Calculated properties

Q: What does DFT (PBEsol) give for Sn2Ge3S2Te3 [#8] (ε_[100] = +1%, uniaxial)?
A: The min. optical phonon freq. at Γ (imag. as negative) is 38.51 1/cm.

Q: What does r2SCAN+rVV10 give for AlBNAs [#38]?
A: The theoretical direct gap E_g,dir is 2.647 eV.